Relaxed structures from a DFT study of the aqueous cleavage of the Si-Si bond of SiF2-Si on an edge of a ten-atom cage cut from silicon and capped with H, as on a (100) face (a cluster model of silicon) by F⁻ with NH4⁺; 3 further explicit waters, its parts already together

They can include metastable forms and fragments. Learned potentials proposed many of the starting structures.

The reactants' complex (3 F, 24 H, 1 N, 3 O and 10 Si atoms, singlet), relaxed in B3LYP-D4 in a continuum of water:
41
pbc="F F F"
F -3.439 0.657 -1.074
Si -1.793 0.48 -1.014
F -1.447 1.171 -2.449
Si -1.22 1.724 0.89
Si 0.891 1.136 1.71
Si 1.021 -1.194 1.958
Si -0.59 -1.793 3.562
Si -2.74 -1.243 2.789
Si -2.841 1.084 2.469
Si -3.163 -2.416 0.794
Si -1.549 -1.845 -0.821
Si 0.54 -2.455 0.038
F 0.755 0.305 -1.232
N 1.311 2.704 -2.226
O 0.888 -0.82 -3.645
O 4.117 2.364 -2.05
O 3.374 -0.037 -0.978
H -1.323 3.184 0.596
H 1.01 1.713 3.083
H 1.991 1.716 0.903
H 2.37 -1.568 2.476
H -0.331 -1.08 4.845
H -0.519 -3.257 3.835
H -3.753 -1.639 3.812
H -4.199 1.483 2.009
H -2.582 1.758 3.772
H -4.534 -2.105 0.303
H -3.103 -3.876 1.082
H -1.854 -2.518 -2.116
H 0.427 -3.874 0.491
H 1.619 -2.417 -0.978
H 0.95 3.46 -1.636
H 2.356 2.739 -2.248
H 1.026 1.767 -1.832
H 0.937 2.814 -3.173
H 0.051 -0.602 -4.081
H 0.814 -0.41 -2.75
H 4.58 2.241 -2.892
H 3.961 1.449 -1.701
H 3.601 -0.838 -1.472
H 2.389 0.037 -1.049

The products' complex (3 F, 24 H, 1 N, 3 O and 10 Si atoms, singlet), relaxed in B3LYP-D4 in a continuum of water:
41
pbc="F F F"
F 1.247 0.308 2.992
Si 0.799 -0.512 1.638
F -0.448 0.667 1.356
Si 1.622 0.037 -0.479
Si 2.053 2.339 -0.587
Si 0.133 3.681 -0.441
Si -1.36 3.083 -2.145
Si -1.969 0.838 -1.868
Si -0.052 -0.507 -2.032
Si -3.176 0.58 0.135
Si -2.908 2.294 1.723
Si -0.952 3.597 1.644
F 2.044 -1.675 1.955
N -0.224 -4.033 0.259
O -0.344 -1.721 1.881
O 3.852 -3.202 0.62
O 2.095 -4.018 -1.304
H 2.867 -0.689 -0.863
H 3.001 2.725 0.499
H 2.728 2.663 -1.878
H 0.565 5.094 -0.664
H -2.571 3.951 -2.09
H -0.724 3.281 -3.478
H -2.878 0.448 -2.989
H 0.476 -0.361 -3.42
H -0.449 -1.935 -1.873
H -4.621 0.538 -0.239
H -2.884 -0.743 0.754
H -4.072 3.218 1.58
H -1.353 5.001 1.964
H -0.007 3.183 2.714
H -0.23 -4.889 0.823
H 4.575 -2.641 0.299
H -1.056 -4.023 -0.339
H -0.247 -3.198 0.889
H -1.26 -1.417 1.785
H -3.02 1.689 3.081
H 0.638 -4.012 -0.344
H 3.261 -2.595 1.113
H 2.793 -3.703 -0.674
H 2.055 -3.341 -1.996

An intermediate (3 F, 24 H, 1 N, 3 O and 10 Si atoms, singlet), relaxed in B3LYP-D4 in a continuum of water:
41
pbc="F F F"
F -1.017 1.854 0.947
Si 0.178 0.57 1.221
F -0.394 0.482 2.782
Si 1.955 1.988 0.609
Si 1.198 3.422 -1.086
Si 0.345 2.153 -2.871
Si 2.074 0.801 -3.707
Si 2.825 -0.664 -2.032
Si 3.666 0.642 -0.266
Si 1.024 -2.04 -1.408
Si -0.712 -0.722 -0.541
Si -1.424 0.746 -2.227
F 1.311 -0.723 1.664
N -3.008 -0.653 3.248
O 0.452 -3.167 2.467
O -2.282 -3.191 2.305
O -3.651 1.214 1.221
H 2.472 2.787 1.761
H 2.315 4.259 -1.614
H 0.155 4.354 -0.575
H -0.122 3.071 -3.953
H 1.583 0.023 -4.88
H 3.203 1.654 -4.178
H 3.924 -1.51 -2.586
H 4.774 1.478 -0.815
H 4.255 -0.229 0.788
H 1.473 -3.061 -0.421
H 0.576 -2.776 -2.626
H -1.855 -1.586 -0.125
H -2.587 1.558 -1.771
H -1.865 -0.011 -3.435
H -3.35 -0.034 2.477
H -2.147 -0.237 3.624
H -3.714 -0.719 3.987
H -2.782 -1.61 2.879
H 0.836 -3.788 1.829
H 0.792 -2.288 2.189
H -2.505 -3.241 1.363
H -1.291 -3.194 2.329
H -2.733 1.521 1.061
H -3.948 0.866 0.366

An intermediate (3 F, 24 H, 1 N, 3 O and 10 Si atoms, singlet), relaxed in B3LYP-D4 in a continuum of water:
41
pbc="F F F"
F 3.348 3.002 -0.809
Si 1.877 2.475 -0.356
F 1.222 2.221 -1.805
Si 2.287 0.663 1.043
Si 0.968 0.672 2.997
Si -0.253 -1.298 3.369
Si 1.14 -3.094 2.791
Si 1.298 -3.179 0.454
Si 2.395 -1.255 -0.334
Si -0.846 -3.243 -0.503
Si -1.896 -1.164 -0.176
Si -2.258 -1.355 2.142
F 1.257 3.831 0.246
N -0.494 0.211 -3.136
O -0.626 1.902 0.114
O -1.758 3.816 -1.517
O -1.625 2.616 -3.947
H 3.692 0.916 1.476
H 0.079 1.867 2.979
H 1.934 0.865 4.116
H -0.518 -1.341 4.84
H 0.559 -4.372 3.294
H 2.485 -2.943 3.418
H 2.145 -4.344 0.054
H 3.854 -1.527 -0.479
H 1.896 -0.9 -1.69
H -0.625 -3.53 -1.956
H -1.521 -4.47 0.031
H -3.296 -1.527 -0.641
H -3.071 -0.213 2.672
H -2.973 -2.582 2.624
H 0.525 0.309 -3.079
H -0.86 -0.027 -2.187
H -0.917 1.116 -3.472
H -0.726 -0.549 -3.784
H -0.945 2.099 1.008
H -0.979 0.989 -0.088
H -2.666 3.968 -1.213
H -1.395 3.126 -0.91
H -1.695 3.115 -3.091
H -1.021 3.138 -4.497

An intermediate (3 F, 24 H, 1 N, 3 O and 10 Si atoms, singlet), relaxed in B3LYP-D4 in a continuum of water:
41
pbc="F F F"
F 2.08 1.866 -3.34
Si 1.483 2.019 -1.825
F -0.007 2.736 -1.857
Si 2.427 1.225 0.171
Si 0.938 1.945 1.86
Si 0.088 0.3 3.301
Si 1.778 -1.264 3.74
Si 2.235 -2.463 1.778
Si 3.135 -1.025 0.15
Si 0.244 -3.295 0.859
Si -0.9 -1.399 0.072
Si -1.716 -0.657 2.147
F 2.22 3.53 -1.636
N -2.639 1.987 -0.949
O 0.618 0.377 -2.156
O -3.244 -0.354 -2.43
O -1.134 0.282 -4.08
H 3.667 2.027 0.391
H -0.207 2.639 1.203
H 1.662 2.987 2.646
H -0.317 0.971 4.574
H 1.334 -2.207 4.808
H 3.002 -0.578 4.248
H 3.251 -3.519 2.07
H 4.619 -0.968 0.314
H 2.886 -1.605 -1.199
H 0.652 -4.211 -0.252
H -0.429 -4.176 1.867
H -2.168 -2.058 -0.465
H -2.702 0.461 1.979
H -2.4 -1.647 3.039
H -3.283 2.766 -1.123
H -2.942 1.147 -1.493
H -1.685 2.257 -1.236
H -2.643 1.766 0.054
H -0.026 0.331 -2.942
H 0.158 -0.126 -1.385
H -4.143 -0.56 -2.73
H -2.984 -1.089 -1.843
H -0.961 -0.413 -4.734
H -1.946 -0.005 -3.597
